Computed values

With r2SCAN+rVV10, we obtain for monoclinic (P21/c) ZrO2 with Lu on 6.25% of the cation sites and Ta on 6.25% of the cation sites (stress-free, one quasi-random Zr28Lu2Ta2O64 cell) (remark: not checked against measurements) an isotropic aggregate bulk modulus, (K_V + K_R)/2 of 166 GPa and a shear modulus (Voigt–Reuss–Hill average) of 92 GPa. Calculations on Cd diffusion along the Σ5(210)[001] STGB in fcc Cu with DFT-r2SCAN (remark: this method missed its lab check) yield a vacancy-mediated migration barrier of substitutional Cd on Cu sites along [001], as an Cd–vacancy pair of 1.39 eV and a vacancy-mediated migration barrier of substitutional Cd on Cu sites along [12̄0], as an Cd–vacancy pair of 1.39 eV. With PBE0-D3(BJ)/SMD//B3LYP-D4, we obtain for the aqueous reaction H2O2 + [Si(OH)3(OGa(OH)3)]⁻ → [Ga(OH)3(OOH)]⁻ + Si(OH)4 (undissociated molecules at 1 mol/L in pure water, no explicit solvent) (remark: checked against only a few measurements) a G(products) − G(reactants) at 25 °C of 24.1 kJ mol⁻¹. With HSE06 ΔSCF on r2SCAN+rVV10 geometries, we obtain for a C atom (in C4F6; bonded to 2 F and C, and to Ge of the surface) of reacted hexafluorobutadiene (inserted into a surface Ge-Si bond) on Si₀.₅Ge₀.₅(100)-(2×1) with the dangling bond of every dimer atom saturated by one H (coverage = 0.82/nm2) (remark: not checked against measurements; one random arrangement of the alloy; other products may be lower) a C 1s core-level shift with respect to C bound to 2 F and another C in gaseous C₄F₆ of -2.65 eV. With HSE06 ΔSCF on r2SCAN geometries, we obtain for an O atom (neighbours Ga at 1.90 Å (which has 4 O), Zn at 1.94 Å (4 O), Zn at 1.98 Å (3 O), Zn at 2.06 Å (4 O); 3.45 Å from the defect) at an O vacancy (charge 0; the missing O was bonded to 4 Zn; nearest metals Zn at 1.5 Å, Zn at 1.8 Å, Zn at 1.9 Å, Zn at 2.8 Å and Zn at 3.3 Å) in amorphous In-Ga-Zn oxide (In:Ga:Zn = 1:1:4) (remark: not checked against measurements; a learned potential made the glass) a ΔBE(O 1s) relative to the O mean in the defect-free film of 0.27 eV. With DFT-r2SCAN, we obtain for an O atom (bonded to 1 Ga and 2 Zn; 3.26 Å from the defect) at an O vacancy holding one H (charge -1; as H on metal; the missing O was bonded to 1 In, 1 Ga and 1 Zn; nearest metals In at 2.0 Å, Zn at 2.0 Å, Ga at 2.0 Å, Ga at 3.0 Å and Zn at 3.7 Å) in low-density amorphous structure of InGaZnO₄ at 4.75 grams per cubic centimetre (remark: not checked against measurements; a learned potential made the glass; it may ionize in a larger cell; metals trap two of the electrons, and in HSE06 such forms are almost never as stable as charge +1; without the cell's charged background, about 0.2 eV higher per unit of positive charge; with the core hole its sign may differ) a ΔE_B(O 1s, initial state) with respect to the pristine-film O average of -0.15 eV and a change in the atom's initial-state O 1s binding energy on introducing the defect of 0.03 eV. With scalar-relativistic CCSD(T), we obtain for an isolated neutral Ba–Hg atom pair (lowest potential curve found, separated-atom asymptote set to zero) (remark: not checked against measurements) a pair potential V(r) at r = 0.45 Å of 6544.2 eV, a pair potential V(r) at r = 0.5 Å of 4753.4 eV, a pair potential V(r) at r = 0.6 Å of 2655.6 eV, a pair potential V(r) at r = 0.7 Å of 1540.8 eV, a pair potential V(r) at r = 0.9 Å of 590.4 eV and a pair potential V(r) at r = 1 Å of 373.4 eV. Calculations on an O vacancy in amorphous In-Ga-Zn oxide (In:Ga:Zn = 1:3:2) with HSE06 (relaxed in HSE06) + transition-state theory with r2SCAN prefactors (remark: a learned potential made the glass; not checked against measurements) yield a std. dev. over samples of the defect's diffusion activation energy, q = +2, 100–400 °C of 0.22 eV. With DFT-r2SCAN, we obtain for an O vacancy near the interface of amorphous HfO2 on amorphous In2O3 (4.2 Å into the amorphous In2O3 from interface 2, at a site bonded to 4 In, Fermi level at the VBM of amorphous In2O3, against O2 molecules) (remark: one site in one model; not converged with the cell's size; not checked against measurements) an E^f (q = 0) of 3.64 eV. With rev-vdW-DF2, we obtain for NH₃_ads + I_ads → NH₂_ads + HI_ads over MnP-type RhSi(011) with Si termination (cell axes b < a < c) (remark: not checked against measurements) a reaction energy relative to isolated adsorbed species, without coadsorbate interactions of 1.24 eV. Calculations on a C atom (in CO; bonded to O, and to 2 Ru and Al of the surface) of reacted Mo(CO)6 (split into C5MoO5 (on Al and Ru) and CO (on Al and Ru)) on pristine RuAl(110) (coverage = 1.00/nm2) with r2SCAN ΔSCF on r2SCAN+rVV10 geometries (remark: its lab check passed, but had no case like this; other products may be lower) yield an E_B(C 1s) (E_F = 0, calibrated to one experimental line) of 285.49 eV. With transition-state theory on optB88-vdW//r2SCAN+rVV10, we obtain for the reaction pyridine → C5H4N* + H* (by C-H scission) on bare C54-TiSi2(001) (1.57 nm² cell, gas at 10 Pa) (remark: r2SCAN+rVV10 missed its lab check on sticking probabilities; other bonds change too; the slab has a lower form) an Arrhenius activation energy at 250 °C, relative to the adsorbed state of 0.44 eV, a log10(k/s⁻¹) from the adsorbed state at 250 °C of 9.1, a log10 of the reverse rate constant in s⁻¹ at 250 °C of 7.2 and a log10 of the reactive sticking coefficient at 250 °C of 0.0. Calculations on the reaction CH3NCH* + O* → CH3NC* + OH* on Mo(321) with optB88-vdW//rev-vdW-DF2 (remark: not checked against measurements) yield a reaction energy relative to isolated adsorbed species, without coadsorbate interactions of 0.34 eV. Calculations on Li₄RhH₄ in No. 87 (r2SCAN-relaxed structure) with DFT-HSE06 yield a product of bulk resistivity and electron mean free path for current along a, with constant mean free path of 27.2 ×10⁻¹⁶ Ω m², a (ρ₀λ)_c, constant mean free path of 14.7 ×10⁻¹⁶ Ω m² and a resistivity-mean free path product ρλ in the constant-λ approximation (from the orientationally averaged conductivity) of 21.2 ×10⁻¹⁶ Ω m². Calculations on IrCuAl₂ in No. 67 (r2SCAN-relaxed structure, a < c < b) with r2SCAN + Boltzmann transport with a constant mean free path (remark: this method missed its lab check; the bands' parts of the mean Hall coefficient nearly cancel, so unequal scattering could change even its sign; so anisotropic that a polycrystal's value can lie far from the mean) yield an apparent carrier density 1/(e·abs(⟨R_H⟩)) at 295 K of 1.89 ×10²² cm⁻³ and a Hall-effect mobility at 295 K per nm of carrier mean free path of 0.439 cm2/V·s. With binary-encounter-Bethe (BEB) theory on Hartree-Fock orbitals with an ωB97M-V threshold, we obtain for gaseous AlMeBr (name: bromo(methyl)aluminium) (remark: not checked against measurements) a total electron impact ionisation cross-section at 8 eV of 0.0708 Å², a total electron impact ionisation cross-section at 10 eV of 0.469 Å², a total electron impact ionisation cross-section at 12 eV of 1.03 Å², a total electron impact ionisation cross-section at 15 eV of 2.57 Å², a total electron impact ionisation cross-section at 20 eV of 5.30 Å² and a total electron impact ionisation cross-section at 30 eV of 8.39 Å².